DFT results

Task: estimate the DFT-PBEsol result for BaRhIrAl2 (I-4m2).
Answer: mean atomic volume 20.1 Å^3/atom

Q: What does DFT-PBEsol give for orthorhombic Ti2NbHfC4 (Pmm2) (remark: without LO-TO splitting)?
A: The top zone-centre optical mode is 687 cm-1.

Q: What does PET-OMat-S (machine-learned potential) give for cubic ZrHf3CN3 (Pm-3m) ((110) biaxial strain, ε∥ = +1.6%, ε⊥ = 0) (remark: without LO-TO splitting)?
A: The top zone-centre optical mode is 543 cm-1.

Task: estimate the DFT-r2SCAN result for In2B3As2Sb3 (Imm2).
Answer: mass per unit volume 5.861 g/cm^3, ⟨dNN⟩ 2.352 Å, unit-cell edge length a 3.854 Å, b lattice parameter 3.908 Å, lattice constant c 29.24 Å and ⟨dNN⟩ (B site, 4-fold coordination) 2.290 Å